Rb2NiBrCl2I in Amm2, on the lattice of Rb2PdBrCl2I / HSE06 hybrid DFT / average electron effective mass: 1.11 mₑ
C7H6N4Se in P-1 / r2SCAN+rVV10 (remark: doubtful) / average electron effective mass: 4.56 mₑ
AsFBr2 in Cm, on the lattice of AsFCl2 / DFT-LDA (remark: doubtful) / average electron effective mass: 0.73 mₑ
YbTaO4 (ytterbium tantalum oxide) in I4_1/amd / mBJ / average electron effective mass: 1.26 mₑ
IrN2 (iridium nitride) in P2_1/c, -1.5% biaxial strain in the (100) plane / TM / average electron effective mass: 1.65 mₑ
TlNiAlF6 in P312, +2.4% biaxial strain in the (0001) plane / HSE06 hybrid DFT / average electron effective mass: 4.49 mₑ
HfZr2S3Se3 in Cm, +1.6% biaxial strain in the (001) plane / r2SCAN+D3(BJ) (remark: doubtful) / average electron effective mass: 0.72 mₑ
BaSr2Ti3O9 in P-3m1 / mBJ / average electron effective mass: 0.78 mₑ
C8H18N2Te4 in C2/m, at 2 GPa / rVV10 / average electron effective mass: 0.97 mₑ
RaMgAsH in P3m1 / r2SCAN meta-GGA / average electron effective mass: 0.33 mₑ
Sc3AlO6 in R3 / r2SCAN meta-GGA (remark: doubtful) / average electron effective mass: 2.36 mₑ
BeCd4S5 (beryllium cadmium sulfide) in I-4 / HSE06 hybrid DFT / average electron effective mass: 0.20 mₑ